Calculated properties

According to DFT (r2SCAN), Zr5MoN6 in P-6m2, No. 187 has an average DOS within approximately ±0.4 eV of the Fermi level of 0.410 states/eV per atom. According to DFT (r2SCAN), GaP2 in Pa-3 (on the lattice of SiP2) (remark: doubtful) has an average DOS within approximately ±0.4 eV of the Fermi level of 0.388 states/eV per atom. According to SOGGA, TaMo5 in P-1, No. 2 has an average DOS within approximately ±0.4 eV of the Fermi level of 0.529 states/eV per atom. According to DFT (r2SCAN), Hf3Co6Al2In in Immm, No. 71 has an average DOS within approximately ±0.4 eV of the Fermi level of 0.424 states/eV per atom, a spin polarization near the Fermi level of 47.48 %, a highest Gamma-point phonon wavenumber of the calculated cell of 309.8 cm^-1, a largest local spin magnetic moment μ_spin of 0.801 Bohr magnetons and an energy of mixing ΔE_mix (reference states: HfCo2Al and HfCo2In, both in space group Fm-3m) of 6.294 meV per atom. According to AM05, ordered Ba0.5Ca0.5Cu2In in Pmm2, No. 25 has an average DOS within approximately ±0.4 eV of the Fermi level of 0.525 states/eV per atom. According to DFT-LDA, Ag4O3 in I4_1/amd, No. 141 has an average DOS within approximately ±0.4 eV of the Fermi level of 0.429 states/eV per atom. At the DFT (r2SCAN) level, BaCaMg2 in C2/m shows an average DOS within approximately ±0.4 eV of the Fermi level of 0.862 states/eV per atom. At the r2SCAN+rVV10+SOC level, Ti6HfNb2In3 in Cmmm (+2.4% biaxial strain in the (001) plane) shows an average DOS within approximately ±0.4 eV of the Fermi level of 1.117 states/eV per atom, an elastic strain energy of 9.268 meV per atom and a mean in-plane stress σ∥ (positive = tensile) of 3.465 GPa. According to hybrid DFT (HSE06), Nb9FeRu2 in C2/m, No. 12 has an average DOS within approximately ±0.4 eV of the Fermi level of 0.467 states/eV per atom and a highest Gamma-point phonon wavenumber of the calculated cell of 270.6 cm^-1. According to rSCAN, In4NP2As in Pmm2, No. 25 has an average DOS within approximately ±0.4 eV of the Fermi level of 0.032 states/eV per atom. At the DFT (r2SCAN) level, Mo3PdSe8 in R-3, No. 148 shows an average DOS within approximately ±0.4 eV of the Fermi level of 0.299 states/eV per atom, a spin polarization near the Fermi level of -45.98 % and a largest local spin magnetic moment μ_spin of 1.631 Bohr magnetons. At the hybrid DFT (HSE06) level, Zr2TaRu6Zn3 in Cmmm shows an average DOS within approximately ±0.4 eV of the Fermi level of 0.476 states/eV per atom. At the sX-LDA level, ordered FeSi0.25Ge0.75 in Im-3m, No. 229 (remark: doubtful) shows an average DOS within approximately ±0.4 eV of the Fermi level of 0.165 states/eV per atom. According to DFT (r2SCAN), Pd2PtSn4 in C2/m has an average DOS within approximately ±0.4 eV of the Fermi level of 0.337 states/eV per atom, a highest Gamma-point phonon wavenumber of the calculated cell of 193.5 cm^-1 and an energy of mixing ΔE_mix (reference states: Pd3Sn4 and Pt3Sn4, both in space group C2/m) of -25.14 meV per atom. According to hybrid DFT (HSE06), MgLa2TlN in P4/mmm, No. 123 has an average DOS within approximately ±0.4 eV of the Fermi level of 0.257 states/eV per atom. At the DFT (r2SCAN) level, SrCaPtAu in C2, No. 5 shows an average DOS within approximately ±0.4 eV of the Fermi level of 0.360 states/eV per atom. At the DFT (PBEsol) level, Ti2VRh9 in P-3m1, No. 164 shows an average DOS within approximately ±0.4 eV of the Fermi level of 0.795 states/eV per atom, an isotropic shear modulus μ (Hill approximation) of 155.9 GPa, a Young's modulus (Voigt–Reuss–Hill average) of 392.2 GPa, a highest Gamma-point phonon wavenumber of the calculated cell of 272.3 cm^-1, an energy of mixing ΔE_mix (reference states: TiRh3 and VRh3, both in space group Pm-3m) of -7.181 meV per atom and an isotropic Poisson ratio (VRH) of 0.258. According to HSE06+D3(BJ), Hf2ZrTe5Se in Cm, No. 8 has an average DOS within approximately ±0.4 eV of the Fermi level of 0.174 states/eV per atom. According to hybrid DFT (HSE06), rock-salt aluminum phosphide in Fm-3m, No. 225 (remark: doubtful) has an average DOS within approximately ±0.4 eV of the Fermi level of 0.220 states/eV per atom. At the DFT (PBEsol) level, ordered CGe0.5Si2.5 in Pmm2, No. 25 shows an average DOS within approximately ±0.4 eV of the Fermi level of 0.101 states/eV per atom and a highest Gamma-point phonon wavenumber of the calculated cell of 802.9 cm^-1. At the rVV10 level, Cd6SeSTe4 in C2, No. 5 shows an average DOS within approximately ±0.4 eV of the Fermi level of 0.096 states/eV per atom. According to MS-PBEl, Nb6C2ON3 in Cm, No. 8 ((001) in-plane biaxial strain of +2.4%) has an average DOS within approximately ±0.4 eV of the Fermi level of 0.155 states/eV per atom. At the DFT (r2SCAN) level, tricopper silicide (Cu3Si) in P4/mmm, No. 123 shows an average DOS within approximately ±0.4 eV of the Fermi level of 0.279 states/eV per atom. According to r2SCAN+SOC, Mo2ZrCN2 in I4/mmm, No. 139 has an average DOS within approximately ±0.4 eV of the Fermi level of 0.485 states/eV per atom.